Simulation summary

Compound & Space group & Case & Theory & Remark & Result & experiment \\
\hline
rhombohedral Sr$_{2}$HgB$_{2}$O$_{6}$ & R$\bar{3}$m & (0001)-plane biaxial strain: -3% & LAK & - & average electron effective mass 0.40 m_e & - \\
GeSb$_{2}$SeTe$_{3}$ & - & 2D sheet, -0.5% uniaxial strain along the shortest lattice vector & DFT-LDA & doubtful & electron affinity 4.9 eV & - \\
15R-SiC & R3m & - & optB88-vdW & - & average electron effective mass 0.36 m_e & electron mass 1 m_e (15R) \\
trigonal ordered InTe$_{0.25}$Se$_{0.5}$S$_{0.25}$ & P3m1 & - & SevenNet-l3i5+D3(BJ) (machine-learned potential) & - & lowest zone-centre optic mode frequency (negative when imaginary) 15.79 cm^-1 & - \\